DFT results

| formula | space group | system | method | ⟨mh*⟩ (HSE06) [m_0] |
|---|---|---|---|---|
| AlMnSi | #123 | carriers: holes | HSE06 with spin-orbit coupling where it matters, averaged at 300 K, over all directions | 1.48 |
| Cd3Te2S | Cmc21 | - | HSE06 with spin-orbit coupling where it matters, averaged at 300 K, over all directions | 0.92 |